Computed values

crystal & space group & case & method & result \\
\hline
monoclinic FePd$_{2}$Ni intermetallic & P2/m, #10 & neutral nickel antisite on the palladium site (next to 4 Fe, 2 Ni and 6 Pd), 32-atom supercell & DFT-PBEsol & electronic DOS in a window of about ±0.4 eV centered on the Fermi energy 1.036 states/eV per atom; degree of spin polarisation around E$_{F}$ -61.00 %; total magnetic moment per cell 34.23 Bohr magnetons; maximum site-projected spin moment 3.025 Bohr magnetons \\
Y3SeS2 & P-3m1 & La substituting for Y (next to 6 S), 1 in 12 & DFT (LDA) & electronic DOS in a window of about ±0.4 eV centered on the Fermi energy 0.465 states/eV per atom \\